Calculations on Cu2SiTe3 in Cc with DFT (PBEsol) yield a lattice parameter along the a axis of 7.169 Å, a b lattice parameter of 12.48 Å, a c-axis length of 7.198 Å, a density of 5.869 g cm⁻³, a ⟨dNN⟩ of 2.525 Å and a conventional unit-cell parameter β of 109.1 °. Experimentally, Cu2SiTe3 (phase not stated) has a density of 5.47 g/cm³.
With DFT (r2SCAN), we obtain for a (001)-oriented surface of Fe3N2 in Pnma (thickness t = 16.5 Å) a net magnetization of 1.69 Bohr magnetons per atom.
With DFT (r2SCAN), we obtain for a Pd-on-Ru substitution in RuTa3 in Pm-3n (on 1 of 8 sublattice sites) a substitutional energy of 0.35 eV.
With PET-OMat-S (machine-learned potential), we obtain for Ca2Ga2Mg2Sr in R-3m a stiffness matrix element C44 of 19.12 GPa, a νH of 0.211, an isotropic aggregate VP of 4.278 km/s, a transverse sound velocity vt of the polycrystalline aggregate of 2.587 km/s and a Debye temperature from elastic constants of 278.3 K.
With PET-OMat-S+D3(BJ) (machine-learned potential), we obtain for LiNaPb2Br4Cl2 in P1 a bulk elastic modulus of 20 GPa.
With TASK, we obtain for an As-on-Se substitution (site 6 of 6) in Se6SnTaTi in P3m1 (on 1 of 24 sublattice sites) a density of states N(E) averaged over approximately EF ± 0.4 eV of 0.281 states/eV per atom.
With DFT (r2SCAN), we obtain for In substituting for Mg (next to 3 Se and 1 Te) in Mg2Cd4Se3Te3 in Cm (1 in 6) a substitutional energy of 2.13 eV.
Calculations on Zr4Ti2NbN7 in R-3m with GAM yield a density of states N(E) averaged over approximately EF ± 0.4 eV of 0.407 states/eV per atom.
With MACE-MPA-0 (machine-learned potential), we obtain for B substituting for C in HfTaCN in P3m1 (1 in 9) a substitutional energy of 0.80 eV.
Calculations on Al3BAs4 in Cm with GW (G₀W₀@r²SCAN) yield a calculated bandgap energy of 1.64 eV.
With DFT (r2SCAN), we obtain for a neutral He interstitial in Rh7Ru5 in P2/m (24-atom host supercell) a density of states N(E) averaged over approximately EF ± 0.4 eV of 0.993 states/eV per atom.
With DSH, we obtain for a neutral Cd-on-Te antisite (site 3 of 6) in Cd2MgTe6Zn3 in Pmm2 (24-atom host supercell) a calculated largest Eg near the Fermi energy of 1.244 eV and a calculated electronic gap between occupied and empty levels of 0.000 eV.
With DFT (PBEsol), we obtain for a Sb-on-Bi substitution (5-fold site) in AuBi2Sn in P4/nmm (on 1 of 16 sublattice sites) a density of states N(E) averaged over approximately EF ± 0.4 eV of 0.544 states/eV per atom.
Calculations on a neutral S-on-Te antisite (site 5 of 7) in W4STe7 in Pm (24-atom cell) with r²SCAN+rVV10 yield an average displacement of first-nearest-neighbor atoms away from the defect site of -0.078 Å and a max. displacement of host atoms of 0.098 Å.
Calculations on a Sn-on-Si substitution in pyrite-type N2Si (on 1 of 16 sublattice sites) with optB86b-vdW (remark: doubtful: it includes the strain energy of another functional's geometry) yield a substitutional energy of 4.64 eV.
With DFT-LDA, we obtain for a 2D sheet of BiGeTe3 in P-31m (thickness of 3 layers) an ionisation energy of 5.20 eV.
With DFT (r2SCAN), we obtain for neutral interstitial C in CGaNbTi in P-6m2 (32-atom host supercell) a density of states N(E) averaged over approximately EF ± 0.4 eV of 0.314 states/eV per atom.
Calculations on a (0001)-cut slab of NiPd3 (ca. 9 Å thick) with DFT (PBEsol) yield a work function of 5.28 eV.
With DFT (PBEsol), we obtain for C substituting for N (next to 1 B) in La2YNi2B2N3 in I4/mmm (1 in 15) a density of states N(E) averaged over approximately EF ± 0.4 eV of 0.368 states/eV per atom.
With B1WC, we obtain for neutral interstitial Ge in GeO4V in I-4 (30-atom host supercell) a calculated electronic gap between occupied and empty levels of 1.886 eV, a total spin moment ms of the cell of 7 μ_B and a largest atomic spin magnetic moment of 1.812 μ_B.
With DFT (r2SCAN), we obtain for Fe substituting for Ti (site 2 of 2) in La4Ti3O12 in R-3 (1 in 6) a total spin moment ms of the cell of 4 μ_B and a largest atomic spin magnetic moment of 3.312 μ_B.
Calculations on a neutral Rh-on-Al antisite (next to 10 Al and 1 Ru) in Al12RhRu in Amm2 (28-atom host supercell) with DFT (PBEsol) yield a density of states N(E) averaged over approximately EF ± 0.4 eV of 0.297 states/eV per atom.
Calculations on a neutral vacancy on the Si sublattice (site 1 of 2) in JBW zeolite silica (36-atom host supercell) with DFT (PBEsol) yield a total spin moment ms of the cell of 3.999 μ_B and a largest atomic spin magnetic moment of 0.743 μ_B.
With hybrid DFT (HSE06), we obtain for a (110)-oriented surface of AlCoCu3 in I4mm (thickness t = 7.5 Å) (remark: doubtful: it includes the strain energy of another functional's geometry) a specific surface energy of 1.23 J/m².